Calculated properties

underdense amorphous InGaZnO4 of density 4.75 g/cm³, O atom (bonded to 2 In and 2 Zn; 3.51 Å from the defect) at an O vacancy (charge 0; the missing O was bonded to 3 In and 1 Ga; nearest metals In at 2.0 Å, Ga at 2.0 Å, In at 2.2 Å, In at 2.5 Å and Zn at 3.5 Å) | DFT (r2SCAN) (remark: such values missed their lab check; a learned potential made the glass) | ¹⁷O NMR quadrupolar coupling parameter C_Q 2.44 MHz | asymmetry ηQ of the quadrupole coupling tensor 0.44